{"formula": "amorphous silicon oxycarbide with 9% C and no H (modelled as Si42C10O64)", "case": "reaction Si-O + HCl → Si-Cl + H-O of one molecule with one Si-O bond, at one 1.66 Å bond picked as typical, with the attacked Si bonded to 3 O and 1 C, and the leaving O to 2 Si at an angle of 129° to the bond", "xc": "r2SCAN+rVV10", "remark": "this method missed its lab check on reaction energies; the glass is a bond-switching model", "Gibbs free energy of reaction at 25 °C with each gas at 1 bar [eV]": 1.83, "Gibbs free energy of reaction at 400 °C with each gas at 1 bar [eV]": 2.42, "Gibbs free energy of reaction at 900 °C with each gas at 1 bar [eV]": 3.17}
{"formula": "gas-phase reaction TiH(OMe)3 → Ti(OMe)2 + MeOH", "xc": "transition-state theory on PBE0-D3(BJ)", "remark": "not checked against measurements; the saddle lies below the separated products; the products need a change of spin", "lg(k∞/s⁻¹) at T = 200 °C": -11.9, "lg(k∞/s⁻¹) at T = 300 °C": -7.3, "lg(k∞/s⁻¹) at T = 400 °C": -4.1}
{"formula": "gaseous RhCp(OH2)⁺", "case": "doublet, cation of: aqua(cyclopentadienyl)rhodium", "xc": "ωB97X-D3(BJ)", "Hirshfeld charge on Rh [e]": 0.46, "total Hirshfeld charge of the cyclopentadienyl group [e]": 0.29, "Hirshfeld charge on the aqua ligand [e]": 0.25, "Hirshfeld spin population on the Rh atom": 0.73, "Hirshfeld spin population on the Cp ligand": 0.24, "Hirshfeld spin population on the aqua ligand": 0.02}
{"formula": "SiF3⁻ formation through loss of neutral O2CH in DEA to gaseous SiF3(O2CH)", "xc": "PBE0-D3(BJ)//ωB97X-D3(BJ)", "remark": "not checked against measurements", "thermochemical threshold at 0 K [eV]": 2.84}